Computed values

DFT-HSE06 run on diamond cubic Si (Fd-3m), Ge on Si's site next to interstitial H, charge 0, spin 1/2, about C3v symmetry, nucleus: Si with 4 Si at 2.35 to 2.36 Å, 5.75 Å from the atom with the most spin, mean of 3 alike (remark: this charge is never the stable one; probably depends on the cell's size; the isotropic part lacks core polarization) finished: ²⁹Si isotropic hf coupling (Axx + Ayy + Azz)/3 = -8.58 MHz, ²⁹Si anisotropic hyperfine parameter b (with A∥ = a + 2b) = -0.24 MHz